Calculated properties

Cu₂InGaO₄ (copper indium gallium oxide) (P6̄m2, hexagonal), N-on-O substitution (N_{O}) (site 4 of 4), 1-in-24 replacement
functional: DFT (PBE)
lattice parameter a: 3.188 Å
c-axis lattice parameter: 23.29 Å
average distance from the dopant site to its nearest neighbor: 1.802 Å
volume change per atom: 0.106 %